tetragonal LuCuAs2 (space group P4/nmm, tetragonal), Mn replacing Cu, 1 in 8 | hybrid DFT (HSE06) | DOS within ~0.4 eV of EF: 0.137 states/eV per atom | degree of spin polarisation around EF: 5.44 % | net spin magnetic moment per cell: 4.646 μ_B | max. atomic spin moment ms: 4.214 μ_B
monoclinic Co2PtNi3Al6 (space group P2/m, monoclinic) | AM05 | DOS within ~0.4 eV of EF: 0.528 states/eV per atom | degree of spin polarisation around EF: -0.03 % | max. atomic spin moment ms: 0.354 μ_B
trigonal Nb5V3C3N5 (space group P3m1, trigonal), O replacing N (site 3 of 5), 20% O | DFT-PBEsol | DOS within ~0.4 eV of EF: 0.394 states/eV per atom
tetragonal BaAuZn2Ga (space group I4mm, tetragonal) | DFT (r2SCAN) | DOS within ~0.4 eV of EF: 0.450 states/eV per atom
trigonal Ba3Au2Zn2P4 (space group P-3m1, trigonal), Al replacing Zn, 1 in 8 | DFT-PBEsol | DOS within ~0.4 eV of EF: 0.252 states/eV per atom
TiNiAl5 (space group P4/mmm) | DFT (r2SCAN) | DOS within ~0.4 eV of EF: 0.433 states/eV per atom
tetragonal Ca2HfPt4Ga3 (space group P-4m2, tetragonal) | r²SCAN+SOC | DOS within ~0.4 eV of EF: 0.475 states/eV per atom
L10 VIr, Cd replacing Ir, 1 in 16 | DFT-PBEsol | DOS within ~0.4 eV of EF: 0.960 states/eV per atom